Simulation summary

* MnAs₄ (C2/m): DFT-r2SCAN EFG Vzz (Mn) 2.18 ×10²¹ V/m², η of the EFG at Mn 0.76, magnitude of e²qQ/h at the Mn site 17.4 MHz, position of the highest-frequency peak in the manganese NQR spectrum 4.79 MHz
* CaLa₂Ir₉ (R3̄m): DFT-r2SCAN C_abs/V of a small sphere in water (400–700 nm) 11 μm²/μm³, C_abs/V of a small sphere in water (700–1350 nm) 3.5 μm²/μm³
* Ni2NbIn (Fm-3m): DFT-r2SCAN Ni 3d orbital occupancy per atom 8.9, EF-referenced center of mass of the occupied Ni 3d partial DOS -2.05 eV, Nb 4d orbital occupancy per atom 4.4, EF-referenced center of mass of the occupied Nb 4d partial DOS -2.83 eV, In 5s orbital occupancy per atom 1.1, EF-referenced center of mass of the occupied In 5s partial DOS -7.15 eV
* In₆Sn₈S₁₉ (P1): DFT-r2SCAN mh* (5° from a) 0.71 m_e, hole effective mass along a direction 7° from [011̄] 1.4 m_e, hole effective mass along a direction 6° from [11̄1̄] 4.6 m_e
* NiCr₁₁S₁₆ (P1̄): DFT-r2SCAN Ni 3d orbital occupancy per atom 8.6, EF-referenced center of mass of the occupied Ni 3d partial DOS -2.77 eV, Cr 3d orbital occupancy per atom 4.7, EF-referenced center of mass of the occupied Cr 3d partial DOS -3.04 eV, S 3p orbital occupancy per atom 4.7, EF-referenced center of mass of the occupied S 3p partial DOS -4.29 eV
* BaLa₂Cr₂O₇ (I4/mmm): r2SCAN+U average Bader volume per Ba atom 20.5 Å3, average Bader volume per La atom 18.0 Å3, average Bader volume per Cr atom 7.5 Å3, average Bader volume per O atom 12.3 Å3
* ordered TlIn₁.₅Ga₀.₅I₃ (C2/m): r2SCAN+rVV10 EFG Vzz (Tl) 1.57 ×10²¹ V/m², η of the EFG at Tl 0.48, EFG Vzz (Ga) -1.15 ×10²¹ V/m², η of the EFG at Ga 0.23, magnitude of e²qQ/h at the Ga site 4.76 MHz, position of the highest-frequency peak in the gallium NQR spectrum 2.40 MHz
* La2Co2SnC (Immm): DFT-r2SCAN Drude plasma frequency 2.20 eV, root-mean-square Fermi velocity 2.09 ×10⁵ m/s, product of resistivity and mean free path 24.6 ×10⁻¹⁶ Ω m², minimum plasma energy ħω_p 1.79 eV, plasma frequency along the direction where it is highest 2.83 eV, resistivity × MFP along the best axis 18.2 ×10⁻¹⁶ Ω m²
* LaCu₂Ga (R3̄m): DFT-r2SCAN bulk modulus 80 GPa
* Y₂Co₂In (Immm): DFT-r2SCAN stiffness matrix element C44 26.5 GPa, stiffness matrix element C55 47.7 GPa, stiffness matrix element C66 53.4 GPa
* BaBi4O6Cl2 (I4/mmm): r2SCAN+rVV10 O 2p orbital occupancy per atom 5.0, EF-referenced center of mass of the occupied O 2p partial DOS -3.08 eV, Cl 3p orbital occupancy per atom 5.5, EF-referenced center of mass of the occupied Cl 3p partial DOS -4.32 eV
* Sr₂IrSi₂ (C2/m): DFT-r2SCAN average Bader charge of Sr 1.30 e, average Bader charge of Ir -1.81 e, average Bader charge of Si -0.39 e
* Cu₂NpRuO₈ (Cmmm): DFT-r2SCAN mean atomic volume 11 Å3/atom
* BaPdPb₂Sn (I4mm): DFT-r2SCAN Fermi-level DOS including spin-orbit effects 0.35 per eV per atom
* Ba₃GaO₄F (I4/mcm): DFT-r2SCAN Ba 5p orbital occupancy per atom 5.9, occupied Ba 5p band centre relative to the VBM -10.87 eV, Ga 4s orbital occupancy per atom 0.5, occupied Ga 4s band centre relative to the VBM -4.34 eV, Ga 4p orbital occupancy per atom 0.8, occupied Ga 4p band centre relative to the VBM -2.25 eV
* Y₄RuIn₂ (C2/m): DFT-r2SCAN magnitude of e²qQ/h at the In site 205 MHz, position of the highest-frequency peak in the indium NQR spectrum 33.8 MHz